First-principles data

PBEsol on r2SCAN+rVV10 geometries gives an orthorhombic (Pca2_1) Hf0.5Zr0.5O2(111) ferroelectric capacitor with Ru(0001) electrodes at zero bias (film of 6 cation layers, cation-ordered alloy, lattice-matched hcp Ru, sharp interfaces and one domain, cubic fluorite as the P = 0 reference, first metal plane of the top electrode made of W, P down, away from the top interface) (remark: not checked against measurements) a shift of the top interface's electron barrier from the unmodified interface's of -0.24 eV.